Calculated properties

At the r2SCAN+rVV10 level, the reaction Ti* + 4 F* + SiI4(g) → Ti vacancy + TiF3I(g) + SiFI3(g) at a top Ti atom (originally bonded to 4 O and 2 F) on fluorinated anatase TiO<sub>2</sub>(101) surface bearing 10.3 F per nm² (1.16 nm² surface cell) (remark: this method missed its lab check on which materials etch) shows an overall reaction energy per removed atom of 3.34 eV. According to PBEsol ΔSCF on HSE06 geometries, an In atom (bonded to 5 O at 2.04 to 2.44 Å and 1 F at 2.30 Å; bonded to the added F; 1.3 Å into the amorphous InGaZnO4 from the interface) at an O vacancy with added F (charge +1; 0.5 Å into the amorphous SiO2 from the interface) in a stack of a-SiO<sub>2</sub>/a-InGaZnO<sub>4</sub> stack (model 2) (remark: atoms' shifts narrowly missed their lab check; one small model of the interface; includes a wider rearrangement of the stack) has an In 3d chemical shift from the average binding energy in the bulk-like region of the amorphous InGaZnO<sub>4</sub> in the absence of the defect of 0.83 eV, an initial-state part of ΔE<sub>B</sub>(In 3d) w.r.t. the mean E<sub>B</sub> of interior sites in amorphous InGaZnO<sub>4</sub> with the defect absent of 0.65 eV and a total minus initial-state In 3d BE shift, both measured from the mean line inside the amorphous InGaZnO<sub>4</sub> with the defect absent of 0.18 eV. According to optB88-vdW//rev-vdW-DF2, atomic H adsorbed on Si-terminated CoSi2(111) precovered with 3.4 (EtCp) per nm² (surface cell area 1.49 nm²) (remark: the same calculation in rev-vdW-DF2 missed its lab check on clean surfaces; the layer has a lower arrangement that the search missed) has an energy of formation from H<sub>2</sub>(g) of -0.46 eV. According to rev-vdW-DF2//r2SCAN+rVV10, the reaction ScI2* + F* + SiI4(g) → ScI3* + SiFI3(g) at a top Sc atom (originally bonded to 6 F) on ScF3(100) at its sixfold site (1.62 nm² cell) (remark: not checked against measurements; a state may be metastable) has a reaction energy for uptake of the ligand of 0.57 eV. According to RPBE, cadmium monosulfide (CdS) (F-43m, #216) ([110] tensile deformation with full transverse and shear relaxation) has a tensile Cauchy stress σ at a strain of 27.5% of 6.50 GPa, a tensile Cauchy stress σ at a strain of 28.7% of 6.39 GPa and a tensile Cauchy stress σ at a strain of 30% of 6.18 GPa. According to r2SCAN on r2SCAN+rVV10 geometries, a C atom (bonded to H and 2 C; one of 2 alike) of intact adsorbed pyrrole on clean cubic TaN(100) in a distorted geometry (adsorbate coverage of 0.65 per nm²) (remark: the thin slab distorts; the surface is metastable, as it has a lower form) has an initial-state Bader charge of C (no core hole) of -0.06 e, a Bader charge on C in the core-hole state, including the charge of the hole of -1.29 e, a number of electrons gained by the adsorbate on core-hole formation from Bader analysis, which overestimates the charge transfer of 0.67 and an initial-state C 1s CLS range over like atoms (max − min) of 0.08 eV. At the HSE06 ΔSCF on r2SCAN+rVV10 geometries level, an F atom (bonded to Ga of the surface) of reacted MoF6 (split into F4Mo (on Ga and O) and 2 × F (on Ga)) on bare β-Ga2O3(010) (coverage 0.73 per nm²) (remark: not checked against measurements; the surface is metastable, as it has a lower form; other products may be lower) shows a F 1s core-electron binding energy shift (ΔCEBE) relative to F bound to Mo in an isolated MoF<sub>6</sub> molecule of -3.76 eV. At the PBEsol on r2SCAN geometries level, the Os<sub>Al</sub> defect in Ti<sub>2</sub>AlN (P6<sub>3</sub>/mmc, #194) (remark: not checked against measurements) shows a solution energy of Os relative to bulk Os and bulk Al of 0.84 eV. At the r2SCAN level, Si on Rh's site in RhAl (Pm-3m) (remark: not checked against measurements) shows a solution energy of Si relative to bulk Si and bulk Rh of 3.84 eV. According to PBEsol, the band of the Si-H stretch of SiH bonded to three Si (3 modes per cell) at the reacting site before the step Si-H* + CoCp2 → Si-C5H5* + CoH(C5H5) on H-passivated Si(100)-2×1 surface made up of H–Si–Si–H dimers (cell area 1.2 nm²) (remark: not checked against measurements) has an infrared band strength per cell for out-of-plane polarisation of 41 km/mol. According to B3LYP-D4/C-PCM, the fourth transition state in the aqueous oxidation of the In-P bond of In(OH)2(H2O)-PH2 (a cluster model of InP) by H2O2 (2 further explicit waters, etchant at 1 mol/L, multistep oxidation; at this point: In-O forms) has an In–P(leaving group) distance of 2.548 Å, an imaginary frequency magnitude of 65 cm^-1, an In-O distance (forming bond) of 2.991 Å and an angle of the bond being formed to the leaving-group bond of 73 °. According to HSE06, an O vacancy near the interface of SiO<sub>2</sub> with the polar basal-plane faces of 4H-SiC, model 3 (3.2 Å from interface 1 on the amorphous SiO<sub>2</sub> side, Si-face (0001) 4H-SiC/SiO<sub>2</sub> interface, bonded to 2 Si atoms) (remark: one site in one model; one charge is only metastable; this method missed its lab check) has an E<sub>t</sub> − E<sub>v</sub> (-1/-2), 4H-SiC of 3.58 eV, a -1/-2 transition level below the CBM of 4H-SiC of -0.44 eV, a trap energy E<sub>T</sub> − E<sub>V</sub> for the -1/-2 transition, with respect to the a-SiO<sub>2</sub> valence band of 6.19 eV and a separation between the amorphous SiO<sub>2</sub> conduction-band edge and the -1/-2 trap level, E<sub>C</sub> − E<sub>t</sub> of 1.28 eV. According to r2SCAN, the Mn<sub>O</sub> defect in iridium(IV) oxide (IrO<sub>2</sub>) (P4<sub>2</sub>/mnm, #136) has a Mn Bader charge of 1.23 e, a Mn site moment, m(Mn) of 3.54 μ_B, a relaxation volume of 7.9 Å3, a shortest manganese-oxygen distance of 1.98 Å and a shortest manganese-iridium distance of 2.33 Å. According to harmonic transition-state theory on rev-vdW-DF2, the reaction IrCp(CO)2* → Ir(CO)2* + (Cp)* on Ir(111) precovered with 3.7 NH per nm² (surface cell area 1.61 nm²) (remark: this method missed its lab check on clean surfaces' barriers; the layer has a lower arrangement that the search missed; the search may have missed a lower arrangement of the layer; may be too fast, as any rise to the separated fragments isn't counted) has a log10 of the reactive sticking coefficient at 300 °C, neglecting site blocking by the layer of 0.0. At the r2SCAN level, an O atom (bonded to 1 In and 3 Ga; 3.67 Å from the defect) at an O vacancy with one H 3.0 Å away (charge -1; as H on metal; the missing O was bonded to 2 Ga and 1 Zn; the metals nearest to the vacant site are Zn at 1.8 Å, In at 2.0 Å, In at 2.5 Å, Ga at 3.3 Å and Ga at 3.5 Å) in amorphous In-Ga-Zn-O (In:Ga:Zn = 2:3:1) (remark: not checked against measurements; a learned potential made the glass; metals trap two of the electrons, and in HSE06 such forms are almost never as stable as charge +1; includes a lasting rearrangement of the glass; without the cell's charged background, about 0.2 eV higher per unit of positive charge; with the core hole its sign may differ) shows an initial-state chemical shift of the O 1s binding energy from its mean in the defect-free film of 0.65 eV and an initial-state ΔBE(O 1s) vs. the same atom without the defect of 0.20 eV. According to r2SCAN, an O atom (bonded to 3 In and 1 Ga; 3.07 Å from the defect) at interstitial H (charge -1; as H on metal; nearest metals In at 1.8 Å, Zn at 2.7 Å, In at 2.9 Å, In at 3.3 Å and Ga at 3.3 Å) in amorphous In-Ga-Zn-O (In:Ga:Zn = 10:1:1) (remark: such values missed their lab check; a learned potential made the glass; the structure isn't a minimum in HSE06; usually not the lowest form at this charge) has a ¹⁷O QCC (C_Q) of -2.64 MHz and an asymmetry parameter η of the electric field gradient tensor of 0.15.